Computed values

Calculations on tris(acetylacetonato)ruthenium adsorbed on a full inhibitor layer of (dimethylamino)trimethylsilane (bound by SiMe3(NMe2) → SiC5H14N* + ½ H2; 1.9 per nm²) on Ru(0001) (clean surface) (A = 1.57 nm² per cell) with r2SCAN+rVV10 yield a shortest distance from the molecule's O to an inhibitor's H of 2.49 Å, a Ru height of the precursor above the pristine layer's top heavy atom of 2.7 Å and a net Bader charge of the adsorbed molecule of -0.22 e.

Calculations on tricarbonyl(trimethylenemethane)ruthenium adsorbed on a full inhibitor layer of benzoic acid (bound by PhCOOH → C7H5O2* + ½ H2; 5.6 per nm²) on TiN(100) (clean surface) (A = 1.78 nm² per cell) with r2SCAN+rVV10 yield a shortest distance from the molecule's O to an inhibitor's H of 2.59 Å, a Ru height of the precursor above the pristine layer's top heavy atom of 3.7 Å and a net Bader charge of the adsorbed molecule of -0.01 e.

Calculations on Mo(CO)6 adsorbed on a full inhibitor layer of (dimethylamino)dimethyl(octyl)silane (bound by SiMe2(nOct)(NMe2) + H* → SiC10H23* + C2H7N; 2.8 per nm²), less one molecule per cell, on amorphous SiO2 with 4.1 OH per nm² (1.45 nm² cell) with r2SCAN+rVV10 (remark: a better pose may have been missed; one patch of a glass that a learned potential made; the reference layer relaxed to a lower form; the slab has a lower form) yield a shortest distance from the molecule's O to an inhibitor's H of 2.58 Å, a Mo height of the precursor above the pristine layer's top heavy atom of -1.3 Å and a net Bader charge of the adsorbed molecule of -0.04 e.

With r2SCAN+rVV10, we obtain for Hf(NO3)4 adsorbed on a full inhibitor layer of butanethiol (bound by BuSH → C4H9S* + ½ H2; 6.1 per nm²), less one molecule per cell, on W(110) (clean surface) (A = 1.48 nm² per cell) (remark: the adsorbed precursor is ionized, so this holds only at about one per cell; the reference layer relaxed to a lower form) a shortest distance from the molecule's O to an inhibitor's H of 2.49 Å, a Hf height of the precursor above the pristine layer's top heavy atom of 2.0 Å and a net Bader charge of the adsorbed molecule of -0.58 e.